Simulation summary

SnSi3 (P-4m2, No. 115) (in the unit cell of GeSi3) was studied in r2SCAN, where its lowest zone-center optical phonon frequency (negative if imaginary) equals 68.48 1/cm. In experiments on Ti (hexagonal, P63/mmc) at ambient pressure, the density is 4.54 g/cm³. In experiments on Ti (α, hP2, P63/mmc) at ambient pressure, a = 2.95, c = 4.684 Å (298 K). alpha-Ti (external pressure of 8 GPa) was studied in PBEsol, where its length of lattice vector a equals 2.837 Å, its unit-cell parameter c equals 4.490 Å, its crystallographic density D_x equals 5.078 g/cc, its avg. NN distance r_NN equals 2.779 Å, its smallest first-neighbour distance of titanium equals 2.779 Å and its distance from Ti to its farthest first-shell neighbor equals 2.837 Å. Within GW (G₀W₀@PBE), Sn2ZnS2Se (P3m1) is found to have a theoretical E_gap of 2.17 eV. As measured, unstrained SiC (cubic, F-43m) has a smallest direct gap of 6.0 eV (300 K). Within HSE06@PBE, zinc-blende SiC (ε_[001] = -1.5%, uniaxial) is found to have a theoretical smallest valence-to-conduction band gap at the same k-point of 5.730 eV. Within GLLB-SC, Ge2SeTe (Cm, No. 8) (-2% (010) biaxial strain) is found to have a theoretical smallest valence-to-conduction band gap at the same k-point of 0.858 eV. CrPC (R-3m, No. 166) (external pressure of 3 GPa) was studied in rev-vdW-DF2, where its electronic DOS in a window of about ±0.2 eV centered on the Fermi energy equals 0.671 states/eV per atom. GeSi7 (P-43m, No. 215) (uniaxially strained by +2% along [111], zero transverse strain) was studied in PBE, where its avg. NN distance r_NN equals 2.387 Å, its smallest first-neighbour distance of germanium equals 2.420 Å and its distance from Ge to its farthest first-shell neighbor equals 2.441 Å. Within SevenNet-l3i5+D3(BJ) (machine-learned potential), 3R-MoSSe (R3m, No. 160) is found to have a V/N of 18.3 Å³/atom.